First-principles data

Compound, Symmetry, System, Theory, Remark, Workfunction [eV]
NiNbO4, C2/m, "(100) surface, 11.4 Å film", HSE03, -, 6.96
niobium tungsten telluride (NbWTe4), "Cm, no. 8", "2D form, 2 layers", vdW-DF2, doubtful, 5.08
intermetallic BaPdIn(010) slab, "C2/m, no. 12", 7.1 Å film, r2SCAN, -, 2.90
Sb2S2Te, R3m, "sheet, 3 layers", PBEsol+D3(BJ)-ATM, doubtful, 4.05
intermetallic MgSc3In2, -, "thin (10-10)-oriented layer, about 9 Å thick ({211} on the underlying cubic axes), with Al for the outermost In", r2SCAN, -, 3.59
intermetallic Ag3Cu2(101) slab, "P4/nmm, no. 129", 5.6 Å film, HSE12, doubtful, 4.26
GaTa4GeC2(11-20) slab, "P-6m2, no. 187", 6.3 Å film, HSE06, -, 4.00
intermetallic NiFe(101) slab, "I4_1/amd, no. 141", 12.5 Å film, BEEF-vdW, -, 4.65
intermetallic La4CoBi2(100) slab, "I4/mmm, no. 139", 5.0 Å film, HSE06, -, 2.80
intermetallic AuGa(11-20) slab, "P6_3/mmc, no. 194", 9.6 Å film, HSE06, -, 4.38
germanium phosphide, -, "neutral germanium antisite on the phosphorus site in a sheet, 48-atom cell", r2SCAN, "doubtful: a missing or small moment may come from starting with too little spin, or none", 5.70
intermetallic BaPt2In(11-20) slab, "P6_3/mmc, no. 194", 11.6 Å film, r²SCAN+SOC, -, 3.26